DFT results

formula & symmetry & system & method & V/N [A^3/atom] \\
\hline
Ga2SiTe & P3m1 & -1% biaxial strain in the (0001) plane & PBE+D3(BJ) & 25 \\